{"formula": "one magnesium atom incorporated on the molybdenum sublattice of tetragonal MoSi2 at 5.0 Å below the silicon-terminated (112) face", "xc": "rev-vdW-DF2", "remark": "this method missed its lab check on pure metals", "formation energy of substitutional Mg on the Mo site (referenced to the elemental solids) [eV]": 2.83}
{"formula": "Al in place of one Rh atom 0.2 Å below the Al/Rh-terminated RhAl(110) surface", "xc": "rev-vdW-DF2", "remark": "this method missed its lab check on pure metals", "formation energy of substitutional Al on the Rh site (referenced to the elemental solids) [eV]": 0.99}
{"formula": "substitutional P atom in the top layer of Rh(111)", "xc": "rev-vdW-DF2", "remark": "this method missed its lab check on pure metals", "P-on-Rh defect formation energy E_f (chemical potentials: gas-phase PH3 − 3/2 H2 for P, elemental solid for Rh) [eV]": -1.67, "energy of segregation from the corresponding site 4.3 Å deep to this site (negative if favorable) [eV]": -1.31}
{"formula": "Ru in place of one Al atom 5.5 Å below the Al-terminated γ-TiAl(110) surface", "case": "indices of the four-atom cell", "xc": "BEEF-vdW on rescaled rev-vdW-DF2 geometries", "remark": "the same calculation in rev-vdW-DF2 missed its lab check on pure metals", "formation energy of substitutional Ru on the Al site (referenced to the elemental solids) [eV]": -0.18}
{"formula": "substitutional Hf at the Ta site 4.0 Å below the Al-terminated Al3Ta(110) surface", "xc": "rev-vdW-DF2", "remark": "this method missed its lab check on pure metals", "formation energy of substitutional Hf on the Ta site (referenced to the elemental solids) [eV]": -0.19}
{"formula": "Al in place of one Cu atom 1.0 Å below the Al-terminated θ-CuAl2(001) surface", "xc": "rev-vdW-DF2", "remark": "this method missed its lab check on pure metals; run without spin, though it may be magnetic", "formation energy of substitutional Al on the Cu site (referenced to the elemental solids) [eV]": 0.69, "energy of segregation from the corresponding site 3.5 Å deep to this site (negative if favorable) [eV]": -0.18}
{"formula": "substitutional Pt impurity at a lattice site 3.9 Å beneath the (100) surface of Pd", "xc": "r2SCAN+rVV10 on rescaled rev-vdW-DF2 geometries", "remark": "the same calculation in rev-vdW-DF2 missed its lab check on pure metals", "formation energy of substitutional Pt on the Pd site (referenced to the elemental solids) [eV]": -0.12}
{"formula": "Ga in place of one Al atom 2.1 Å below the Al/Ni-terminated NiAl(110) surface", "xc": "rev-vdW-DF2", "remark": "this method missed its lab check on pure metals", "Ga-on-Al defect formation energy E_f (chemical potentials: gas-phase GaH3 − 3/2 H2 for Ga, elemental solid for Al) [eV]": -0.92, "energy of segregation from the corresponding site 4.2 Å deep to this site (negative if favorable) [eV]": -0.01}
{"formula": "Sn in place of one Si atom 1.5 Å below the Si-terminated IrSi(011) surface", "case": "axes b < a < c", "xc": "BEEF-vdW on rescaled rev-vdW-DF2 geometries", "remark": "the same calculation in rev-vdW-DF2 missed its lab check on pure metals; metastable, as the impurity lies lower away from the site", "substitutional defect formation energy with chemical potentials from solid α-Sn and solid Si [eV]": 1.79}
{"formula": "substitutional N at the Al site 4.9 Å below the Al/Sc-terminated Al3Sc(111) surface", "case": "N relaxes off the site", "xc": "RPBE on rescaled rev-vdW-DF2 geometries", "remark": "the same calculation in rev-vdW-DF2 missed its lab check on pure metals", "N-on-Al defect formation energy E_f (chemical potentials: gas-phase NH3 − 3/2 H2 for N, elemental solid for Al) [eV]": 1.30}
{"formula": "Rh on Ti's site in amorphous TiSi", "case": "mean over sites", "xc": "PBEsol on r2SCAN geometries", "remark": "not checked against measurements; a learned potential made the glass", "substitutional energy with respect to bulk rhodium and bulk titanium [eV]": -0.07}
{"formula": "substitutional Al impurity at a lattice site 2.2 Å beneath the (111) surface of Ir", "xc": "rev-vdW-DF2", "remark": "this method missed its lab check on pure metals", "formation energy of substitutional Al on the Ir site (referenced to the elemental solids) [eV]": -1.81, "energy of segregation from the corresponding site 4.4 Å deep to this site (negative if favorable) [eV]": -0.53}
{"formula": "Ta_Si in Mo3Si(110) (Si termination, depth 3.2 Å)", "xc": "rev-vdW-DF2", "remark": "this method missed its lab check on pure metals", "formation energy of substitutional Ta on the Si site (referenced to the elemental solids) [eV]": 1.68}
{"formula": "one tin atom incorporated on the silicon sublattice in the outermost plane of the silicon-terminated (011) face of PtSi", "case": "axes b < a < c", "xc": "rev-vdW-DF2", "remark": "this method missed its lab check on pure metals", "substitutional defect formation energy with chemical potentials from solid α-Sn and solid Si [eV]": -0.62, "energy of segregation from the corresponding site 5.1 Å deep to this site (negative if favorable) [eV]": -1.53}
{"formula": "one scandium atom incorporated on the silicon sublattice in the outermost plane of the silicon-terminated (111) face of CoSi2", "xc": "r2SCAN+rVV10 on rescaled rev-vdW-DF2 geometries", "remark": "the same calculation in rev-vdW-DF2 missed its lab check on pure metals; the thin clean slab is slightly more stable with its upper planes slid", "formation energy of substitutional Sc on the Si site (referenced to the elemental solids) [eV]": -0.46, "energy of segregation from the corresponding site 6.1 Å deep to this site (negative if favorable) [eV]": -1.10}
{"formula": "substitutional Ge at the Zr site 4.3 Å below the Si-terminated ZrSi2(021) surface", "case": "axes c < a < b", "xc": "BEEF-vdW on rescaled rev-vdW-DF2 geometries", "remark": "the same calculation in rev-vdW-DF2 missed its lab check on pure metals", "formation energy of substitutional Ge on the Zr site (referenced to the elemental solids) [eV]": 4.72}
{"formula": "Sn_W substitutional defect in amorphous W2N", "case": "mean over sites", "xc": "PBEsol on r2SCAN geometries", "remark": "not checked against measurements; a learned potential made the glass", "substitutional energy with respect to bulk tin and bulk tungsten [eV]": 0.85}
{"formula": "substitutional Zn atom in the top layer of Mo(100)", "xc": "RPBE on rescaled rev-vdW-DF2 geometries", "remark": "the same calculation in rev-vdW-DF2 missed its lab check on pure metals", "formation energy of substitutional Zn on the Mo site (referenced to the elemental solids) [eV]": -1.09, "energy of segregation from the corresponding site 4.6 Å deep to this site (negative if favorable) [eV]": -1.98}
{"formula": "substitutional O impurity at a lattice site 2.1 Å beneath the (111) surface of Cu", "case": "O relaxes off the site", "xc": "BEEF-vdW on rescaled rev-vdW-DF2 geometries", "remark": "the same calculation in rev-vdW-DF2 missed its lab check on pure metals", "reaction energy for substituting O for Cu, consuming H2O(g) and releasing H2(g) and Cu(s) [eV]": 2.48, "energy of segregation from the corresponding site 4.1 Å deep to this site (negative if favorable) [eV]": -0.06}
{"formula": "P in place of one Ti atom 0.2 Å below the Si/Ti-terminated Ti5Si3(0001) surface", "case": "P relaxes off the site", "xc": "BEEF-vdW on rescaled rev-vdW-DF2 geometries", "remark": "the same calculation in rev-vdW-DF2 missed its lab check on pure metals", "P-on-Ti defect formation energy E_f (chemical potentials: gas-phase PH3 − 3/2 H2 for P, elemental solid for Ti) [eV]": -0.40, "energy of segregation from the corresponding site 5.1 Å deep to this site (negative if favorable) [eV]": -1.55}
{"formula": "Zn_Al in RuAl(100) (Al termination, depth 2.8 Å)", "xc": "rev-vdW-DF2", "remark": "this method missed its lab check on pure metals", "formation energy of substitutional Zn on the Al site (referenced to the elemental solids) [eV]": 1.53, "energy of segregation from the corresponding site 5.8 Å deep to this site (negative if favorable) [eV]": -0.17}
{"formula": "Cl_Ti in TiSi2(131) (C54 phase, Si/Ti termination, site depth 4.6 Å)", "case": "axes a < b < c, Cl relaxes off the site", "xc": "rev-vdW-DF2", "remark": "this method missed its lab check on pure metals; a host atom moved far off its site; metastable, as a structure with a displaced host atom lies lower", "substitutional formation energy E_f (μ_Cl from gaseous HCl minus 1/2 H2, μ_Ti from bulk solid Ti) [eV]": 4.97}
{"formula": "substitutional Pt at the Ti site 4.0 Å below the Al-terminated Al3Ti(110) surface", "xc": "r2SCAN+rVV10 on rescaled rev-vdW-DF2 geometries", "remark": "the same calculation in rev-vdW-DF2 missed its lab check on pure metals", "formation energy of substitutional Pt on the Ti site (referenced to the elemental solids) [eV]": -0.30}
{"formula": "substitutional Hf atom in the top layer of W(100)", "xc": "rev-vdW-DF2", "remark": "this method missed its lab check on pure metals", "formation energy of substitutional Hf on the W site (referenced to the elemental solids) [eV]": -1.51, "energy of segregation from the corresponding site 4.6 Å deep to this site (negative if favorable) [eV]": -1.66}